{"compound": "LiPb2GaCl6", "space_group": "R3", "method": "r2SCAN+rVV10", "field gradient Vzz (Li) [×10²¹ V/m²]": 0.011, "field gradient's asymmetry (Li)": 0.00, "quadrupole coupling size (Li) [MHz]": 0.011, "highest NQR line (Li) [MHz]": 0.005, "field gradient Vzz (Ga) [×10²¹ V/m²]": 0.67, "field gradient's asymmetry (Ga)": 0.00}